## tetragonal LaOCl (P4/nmm)
PBE+D3(BJ) results
mean electron mass: 0.89 m_e